formula; space group; functional; remark; relative total energy (C2221 phase taken as zero) [meV atom⁻¹]
SiSe2; P-3m1; DFT-LDA; doubtful: it includes the strain energy of another functional's geometry; -96.47